First-principles data

r2SCAN predicts that Rh substituting for Ta in Ta2O5 (space group Pmmn) (12.5% Rh) has a total magnetization of the cell of 2 μ_B and a maximum spin magnetic moment on a single atom of 0.764 μ_B.
r2SCAN gives a neutral B vacancy in YbBO3 (space group R-3c) (40-atom cell) (remark: 4f levels left out; 4f moments left out) a total magnetization of the cell of 3 μ_B and a maximum spin magnetic moment on a single atom of 0.741 μ_B.
PBEsol predicts that Sn substituting for Al (6-fold site) in CaAl2SiO6 (space group Cc) (1 in 8) has a total magnetization of the cell of 0.926 μ_B and a maximum spin magnetic moment on a single atom of 0.191 μ_B.
r2SCAN+rVV10 predicts that Cu substituting for Zn in Cd4ZnO5 (space group R3m) (1 in 4) has a total magnetization of the cell of 1.031 μ_B and a maximum spin magnetic moment on a single atom of 0.654 μ_B.
r2SCAN gives indium at the germanium position (site 1 of 3) in triclinic CaGe₂O₅ (1 in 8) a total magnetization of the cell of 1 μ_B and a maximum spin magnetic moment on a single atom of 0.276 μ_B.
PBEsol gives a neutral In vacancy in InAsO4 (space group I41/amd) (36-atom cell) (remark: doubtful) a total magnetization of the cell of 2.997 μ_B.
LDA gives neutral indium on the arsenic site (site 2 of 4) in AlIn₂PAs₂ (space group P3m1) (48-atom cell) (remark: doubtful) a total magnetization of the cell of 0.000 μ_B.
PBEsol predicts that a neutral gadolinium self-interstitial in GdCsTe₄ (space group P4/nbm) (24-atom cell) (remark: doubtful) has a total magnetization of the cell of 34.44 μ_B and a maximum spin magnetic moment on a single atom of 6.956 μ_B.
r2SCAN+rVV10 predicts that the neutral oxygen vacancy in Ba₃SiO (space group Imma) (30-atom cell) (remark: doubtful: the moment doesn't fit the electron count, so bands are partly filled on this k-mesh) has a total magnetization of the cell of 1.033 μ_B and a maximum spin magnetic moment on a single atom of 0.029 μ_B.
PBEsol predicts that antimony at the magnesium position in Zn₅MgSeTe₅ (space group P3m1) (1 in 4) has a total magnetization of the cell of 1 μ_B and a maximum spin magnetic moment on a single atom of 0.321 μ_B.
r2SCAN gives a neutral oxygen self-interstitial in RhCuCa₃O₆ (space group C2/c) (44-atom cell) (remark: doubtful: the moment doesn't fit the electron count, so bands are partly filled on this k-mesh) a total magnetization of the cell of 7.583 μ_B and a maximum spin magnetic moment on a single atom of 0.628 μ_B.
HLE17 predicts that molybdenum at the strontium position (12-fold site) in Ruddlesden–Popper Ti₂Sr₃O₇ (16.7% Mo) has a total magnetization of the cell of 2 μ_B and a maximum spin magnetic moment on a single atom of 2.317 μ_B.